{"formula": "Fe2SiB2", "sg": "P4/mbm", "xc": "DFT-r2SCAN", "E_form [eV/atom]": -0.11}